First-principles data

Compound & Symmetry & Functional & Ratio of the heavier carrier's mean mass to the lighter one's in r2SCAN \\
\hline
Ba2InNbO6 & Fm-3m & derived from a calculation of effective masses (r2SCAN on HSE06's structure, without spin-orbit coupling) & 1.14 \\
K$_{2}$LuScS$_{4}$ & P2/m & derived from a calculation of effective masses (r2SCAN on HSE06's structure, without spin-orbit coupling) & 1.01 \\
KLuZnSe$_{3}$ & Cmcm & derived from a calculation of effective masses (r2SCAN on HSE06's structure, without spin-orbit coupling) & 1.49 \\
LuCuS$_{2}$ & Pnma & derived from a calculation of effective masses (r2SCAN on HSE06's structure, without spin-orbit coupling) & 1.86 \\